DFT results

A-type La2O3, substitutional Sb on the La site, charge -1, spin 1/2, about Cs symmetry, nucleus: Sb with 3 O at 2.04 to 2.17 Å, part of the defect and with the most spin; HSE06 hybrid DFT (remark: this charge is never the stable one; the isotropic part lacks core polarization); principal ¹²¹Sb hyperfine value (smallest in size) -168 MHz; principal ¹²¹Sb hyperfine value (middle in size) -170 MHz; principal ¹²¹Sb hyperfine value (largest in size) 1028 MHz